Simulation summary

formula  case  method  remark  surface energy (mean of both faces, relative to the crystal and free H2O at 0 K) [J/m2]  ΔE_ads per H₂O vs. the bare slab (exothermic if negative) [eV]
a free-standing (001) film of 6 cation layers cut from non-polar orthorhombic (Pbcn) HfO2  indexed on a 4.9 × 5.7 × 5.2 Å cell, with 2 H2O taken up on each face per 28 Å² cell  LDA on r2SCAN+rVV10 geometries  the same calculation in r2SCAN+rVV10 missed its lab check  -0.61  -2.165